Calculated properties

crystal; space group; case; method; remark; result
gas-phase reaction BH3(NMe3) → BH3 + NMe3; -; -; ωB97M-V//PBE0-D3(BJ); this method missed its lab check; "bond dissociation enthalpy at 298 K 154.5 kJ/mol; Gibbs energy of reaction at 298 K and 1 bar 107 kJ/mol; Gibbs energy of reaction at 500 K and 1 bar 74 kJ/mol; Gibbs energy of reaction at 700 K and 1 bar 42 kJ/mol"
ruthenium monoaluminide (RuAl); Pm3̄m; stretched equally in all directions within (110), thickness unconstrained; r²SCAN; "run without spin, though a magnetic state lies lower at the highest stress; past the first instability in r2SCAN"; "volume change (at 8% biaxial strain) 10.0 %; volume change (at 10% biaxial strain) 12.1 %; volume change (at 11.1% biaxial strain) 12.9 %; volume change (at 12% biaxial strain) 13.4 %; volume change (at 13% biaxial strain) 13.8 %; volume change (at 14% biaxial strain) 13.8 %"
gaseous MgCl(OSiMe3); -; name: chloro(trimethylsiloxo)magnesium; binary-encounter-Bethe (BEB) theory on Hartree-Fock orbitals with an ωB97M-V threshold; not checked against measurements; "total electron-impact ionization cross section at 10 eV 0.0496 Å²; total electron-impact ionization cross section at 12 eV 0.583 Å²; total electron-impact ionization cross section at 15 eV 2.41 Å²; total electron-impact ionization cross section at 20 eV 7.07 Å²; total electron-impact ionization cross section at 30 eV 13.2 Å²; total electron-impact ionization cross section at 50 eV 18.1 Å²"
MoF₆(g) + 3 CH₃CH₂OH(g) → Mo(s) + 3 CH₃CHO(g) + 6 HF(g); -; -; CCSD(T) with measured sublimation enthalpies; -; reaction enthalpy at 298 K 1.16 eV
initially bare InP(110), after adsorbing 5.4 Cl per nm²; -; removal of one surface atom as InCl3(g), 1.47 nm² cell; rev-vdW-DF2//r2SCAN+rVV10; "not checked against measurements; a rebuilt layer, which a real surface needn't reach; an upper bound"; removal energy (at the easiest site found, with any ligands taken from the surface) 2.72 eV
Al(CH₃) adsorbed on Al-terminated γ-TiAl(110); -; slab area 1.37 × 10⁻¹⁴ cm² per cell; rev-vdW-DF2; not checked against measurements; "mean formation energy per adsorbate (0.7 per nm², against Al(s), CH4(g) and H2(g)) -0.28 eV; mean formation energy per adsorbate (4.4 per nm², against Al(s), CH4(g) and H2(g)) -0.24 eV; mean formation energy per adsorbate (5.8 per nm², against Al(s), CH4(g) and H2(g)) -0.10 eV; mean formation energy per adsorbate (7.3 per nm², against Al(s), CH4(g) and H2(g)) 0.00 eV; mean formation energy per adsorbate (8.8 per nm², against Al(s), CH4(g) and H2(g)) 0.11 eV; mean formation energy per adsorbate (9.5 per nm², against Al(s), CH4(g) and H2(g)) 0.22 eV"
a-InGaZnO₄ (cooling rate 270 K/ps); -; "Ga atom (with a share of the trapped electrons; neighbours O at 1.84, 1.91 and 1.95 Å; nearest metal Ga at 2.46 Å; 3.04 Å from the defect) at interstitial H (charge -1; as a hydroxyl; nearest metals Zn at 2.6 Å, In at 2.6 Å, In at 2.7 Å, Ga at 3.0 Å and In at 3.4 Å)"; r²SCAN; "not checked against measurements; a learned potential made the glass; metals trap two of the electrons, and in HSE06 such forms are almost never as stable as charge +1; without the cell's charged background, about 0.2 eV higher per unit of positive charge; with the core hole its sign may differ"; "initial-state Ga 1s binding-energy shift (relative to its element's mean in the defect-free film) 0.14 eV; initial-state Ga 1s binding-energy shift (relative to the same atom without the defect) 0.14 eV"
germanium (Ge); Fd3̄m; substitutional C solute on the Ge site at a coherent (111) twin boundary, defect charge 0, its bulk site taken as zero; r2SCAN (VASP); not checked against measurements; "site energy (1.2 Å from the fault's middle, in hexagonal stacking) 0.042 eV; site energy (2.1 Å from the fault's middle, in cubic stacking) -0.012 eV; site energy (4.5 Å from the fault's middle, in cubic stacking) 0.008 eV; site energy (5.3 Å from the fault's middle, in cubic stacking) -0.005 eV"
noncrystalline SiO₂ surface with 4.1 OH per 100 Å²; -; "etch step (*O)SiF3 + SF4(g) → *OSF3 + SiF4(g) (SF4 breaking the last Si-O back bond; once the site has reacted with 2 HF), initial d(Si-F) = 1.56, 1.57, 1.57 Å and d(Si-O) = 1.60 Å at the reacting Si, 1.60 Å bond broken, cell area 1.45 nm²"; HSE06-D3(BJ)//r2SCAN+rVV10; "r2SCAN+rVV10 missed its lab check on barriers; one patch of a glass that a learned potential made; one site of one small amorphous model; the surface is metastable, as it has a lower form"; "activation barrier (from the adsorbed state) 0.67 eV; transition-state energy (relative to the separated reactants) 0.25 eV; reverse barrier (from an intermediate) 0.15 eV"
unmodified tantalum (110); -; ordered monolayer of the carboxylic acid C19H38O2 (R-COOH → RCOO* + ½ H2, R = octadecyl), 2-molecule cell, 5.21 molecules/nm²; optB88-vdW on rev-vdW-DF2 geometries; "not checked against measurements; noisy by about 0.05 eV"; work function of the uncoated surface 4.99 eV
β-Si₃N₄(0001) with 6.0 OH/nm² and 6.0 NH/nm²; -; acetic acid adsorbed, 1.50 nm² of surface per supercell; transition-state theory on rev-vdW-DF2//r2SCAN+rVV10; "not checked against measurements; the slab has a lower form"; "Arrhenius activation energy of molecular desorption (250 °C) 0.62 eV; log10 of the rate constant of molecular desorption in s⁻¹ (150 °C) 9.2; log10 of the rate constant of molecular desorption in s⁻¹ (250 °C) 10.6; log10 of the rate constant of molecular desorption in s⁻¹ (350 °C) 11.6; log10 of the rate constant of molecular desorption in s⁻¹ (450 °C) 12.3"
In₃Te₄; R3̄m; structure optimized with r2SCAN; PBEsol; without dispersion, so weakly bound layers or chains may lie too far apart; mean Fermi velocity 7.96 ×10⁵ m/s
cubic yttrium sesquioxide; Ia3̄; yttrium-site tin, Wyckoff 8a site, 6-fold coordinated by O, mean neighbour distance 2.28 Å; r2SCAN with HSE06 band edges; "such peaks were too low in GaN; this method missed its lab check on levels"; emission peak if radiative (hole capture at charge -1) 2.34 eV
aqueous-phase ligand exchange [Pt(H₂O)₄]²⁺ + C₆H₄N₃⁻ → [Pt(C₆H₅N₃)(OH)(H₂O)₂]⁺ + H₂O; -; ligand, in any protonation state: benzotriazole; DLPNO-CCSD(T)/CBS//B3LYP-D4 plus ωB97M-V/SMD solvation with no outer waters; "the same calculation in ωB97M-V/SMD missed its lab check; the method's mean absolute error on like measurements is 9.5 log units"; log10 of the binding constant at 25 °C 25.9
amorphous In-Ga oxide (In:Ga = 2:1); -; "O atom (bonded to 4 In; 3.41 Å from the defect) at an O vacancy (charge 0; the missing O was bonded to 2 In and 1 Ga; nearest metals In at 1.5 Å, In at 1.8 Å, Ga at 1.9 Å, Ga at 3.5 Å and In at 3.6 Å)"; r²SCAN; "not checked against measurements; a learned potential made the glass; with the core hole its sign may differ"; "initial-state O 1s binding-energy shift (relative to its element's mean in the defect-free film) -0.18 eV; initial-state O 1s binding-energy shift (relative to the same atom without the defect) 0.04 eV"
monoclinic hafnium(IV) oxide; P2₁/c; hafnium-site ruthenium, charge +1, spin 3/2, about C1 symmetry, nucleus: O with 1 Ru at 2.06 Å and 3 Hf at 2.20 to 2.43 Å, 2.06 Å from the atom with the most spin; PBEsol on HSE06 geometries; -; "isotropic ¹⁷O hyperfine coupling a -2.73 MHz; axial ¹⁷O hyperfine coupling b (A∥ = a + 2b) 3.17 MHz; quadrupole coupling eQVzz/h of ¹⁷O -3.24 MHz; net spin on the atom (in its Voronoi cell) 0.116 electrons"